In₄S₄TeSe (Imm2) ([010]–[001] shear strain: +3%) was studied in r2SCAN+D3(BJ), where its ⟨ε∞⟩ equals 4.971 and its directionally averaged long-wavelength refractive index equals 2.230. Within r2SCAN+D3(BJ)-ATM, Al₂PSb (Pmc2₁) (remark: doubtful) is found to have a ⟨ε∞⟩ of 8.984 and a directionally averaged long-wavelength refractive index of 2.997. Within r2SCAN, MgBeGe₂AsP₃ (P1) is found to have a ⟨ε∞⟩ of 9.662 and a directionally averaged long-wavelength refractive index of 3.108. orthorhombic barium disilicide (uniaxial [010] strain of -3%) was studied in r2SCAN (remark: doubtful), where its ⟨ε∞⟩ equals 10.37 and its directionally averaged long-wavelength refractive index equals 3.220. CsAsTe₂ (R3m) was studied in AK13, where its ⟨ε∞⟩ equals 11.87 and its directionally averaged long-wavelength refractive index equals 3.445. AgAlO2 (Pna21) (-3.6% biaxial strain in the (001) plane, other dimensions held) was studied in PBEsol (remark: doubtful), where its ⟨ε∞⟩ equals 4.587 and its directionally averaged long-wavelength refractive index equals 2.142. Within PBEsol, MgZn₃STe₃ (Pmm2) (remark: doubtful) is found to have a ⟨ε∞⟩ of 7.568 and a directionally averaged long-wavelength refractive index of 2.751. MgCdZn₂S₃Se (Cm) was studied in LDA, where its ⟨ε∞⟩ equals 5.985 and its directionally averaged long-wavelength refractive index equals 2.446.